Simulation summary

r²SCAN run on In-site-doped In2O3 (Ia-3) with [Sc]/([Sc] + [In]) = 1.56% (4.8×10²⁰ cm⁻³), periodic array of neutral dopants, site beside 6 O, at the undoped r2SCAN lattice, site symmetry 2 (remark: not checked against measurements; another form is close in energy, and other methods may prefer it) finished: average Sc nearest-neighbor distance = 2.148 Å, shortest Sc nearest-neighbor distance = 2.095 Å, d_max(Sc–NN) = 2.205 Å, Sc off-center displacement = 0.00 Å, mean NN distance d_NN of the replaced atom (undoped host) = 2.189 Å, average relative change in lattice parameter for an unconstrained cell = -0.040 %